Crystal; Space group; System; Functional; Remark; Result
Ba3MoO6; #148; (21-34)-oriented surface; band alignment (HSE06, as a correction to r2SCAN+rVV10); -; "barrier height min(Φ_e, Φ_h) from CdTe at the HSE06 level -0.71 eV; hole barrier height Φ_h from CdTe (HSE06, most stable facet) -0.71 eV; ΔE_c relative to CdTe (HSE06, most stable surface) 2.92 eV"
CuAlTeS; Cc; (010) surface; band alignment (HSE06, as a correction to r2SCAN+rVV10); -; "barrier height min(Φ_e, Φ_h) from CdTe at the HSE06 level 0.18 eV; hole barrier height Φ_h from CdTe (HSE06, most stable facet) 0.18 eV; ΔE_c relative to CdTe (HSE06, most stable surface) 0.76 eV"
Cs4TlBr6; #128; (101)-oriented surface; band alignment (HSE06, as a correction to r2SCAN+rVV10); the crystal distorts in a learned potential; "barrier height min(Φ_e, Φ_h) from CdTe at the HSE06 level -0.91 eV; hole barrier height Φ_h from CdTe (HSE06, most stable facet) -0.91 eV; ΔE_c relative to CdTe (HSE06, most stable surface) -0.12 eV"
LiGaMo2O8; #2; (10-1)-oriented surface; band alignment (HSE06, as a correction to r2SCAN+rVV10); about 0.5 eV less on a face of like energy; "barrier height min(Φ_e, Φ_h) from CdTe at the HSE06 level -0.25 eV; ΔE_c relative to CdTe (HSE06, most stable surface) -0.25 eV"